Computed values

- O vacancy in the vicinity of the a-HfO$_{2}$/a-La$_{2}$O$_{3}$ interface, z = 5.4 Å into a-HfO$_{2}$ (z = 0 at interface 1), bonding neighbors: 3 Hf: TASK (remark: one site in one model; not converged with the cell's size; a lower structure may be missing; the same calculation in HSE06 missed its lab check) (+2/0) charge transition level above the a-La$_{2}$O$_{3}$ VBM 3.42 eV
- O vacancy in the vicinity of the a-SiO$_{2}$/a-La$_{2}$O$_{3}$ interface, at a depth of 0.5 Å in amorphous La$_{2}$O$_{3}$ from interface 1: HISS (remark: one site in one model; the same calculation in HSE06 missed its lab check) (+1/0) charge transition level above the a-La$_{2}$O$_{3}$ VBM 2.63 eV